Calculated properties

monoclinic BiSbTe<sub>2</sub>S (Cm) by PBE+D3(BJ) -> BiSbTe<sub>3</sub>–BiSbS<sub>3</sub> mixing energy (R3m endmembers as reference) 25.06 meV atom⁻¹